Computed values

DFT-r2SCAN gives Co₄Ni₁₅Ge (space group P4/mmm) a Co 3d PDOS per atom integrated over occupied states of 7.7, a mean energy of the filled cobalt 3d states measured from the Fermi level of -3.05 eV, a Ni 3d PDOS per atom integrated over occupied states of 8.8, a mean energy of the filled nickel 3d states measured from the Fermi level of -2.46 eV, a Ge 4s PDOS per atom integrated over occupied states of 1.5 and a mean energy of the filled germanium 4s states measured from the Fermi level of -10.01 eV.